{"formula": "Rb2K2ZnP2", "sg": "R-3m, No. 166", "xc": "r2SCAN+rVV10", "electrons per atom (filled shells, P 3p)": 4.7, "band centre from the valence band top (filled shells, P 3p) [eV]": -0.90}